α-aluminium oxide, In atom occupying an Al lattice site (In$_{Al}$), charge -1, spin 1/2, about C3 symmetry, nucleus: Al with 6 O at 1.82 to 1.99 Å, 3.74 Å from the atom with the most spin, mean of 3 alike; r2SCAN on HSE06 geometries (remark: this charge is never the stable one); ²⁷Al quadrupolar coupling constant: -3.44 MHz; net unpaired spin inside the atomic Voronoi polyhedron: 0.001 electrons
wurtzite AlN (P63mc), P on Al's site, charge +1, spin 1/2, about Cs symmetry, nucleus: Al with 4 N at 1.87 to 1.98 Å, 2.86 Å from the atom with the most spin, mean of 2 alike; DD-PBE0 on HSE06 geometries (remark: this charge is never the stable one); ²⁷Al quadrupolar coupling constant: 4.99 MHz; net unpaired spin inside the atomic Voronoi polyhedron: 0.049 electrons